Calculated properties

TaH(NH3)Cp2 adsorbed on N-terminated ε-TaN(10-11) by rev-vdW-DF2 (remark: an adsorbate's ring lies on the surface, and has nearly left its metal) → shortest Ta-N distance (adsorbate Ta, surface N) 2.08 Å, shortest Ta_ads–Ta_surf distance 2.77 Å, shortest C-Ta distance (adsorbate C, surface Ta) 2.30 Å, shortest H-Ta distance (adsorbate H, surface Ta) 1.95 Å, longest C–C bond in the adsorbed species 1.52 Å, longest Ta-C bond length in the adsorbate 2.47 Å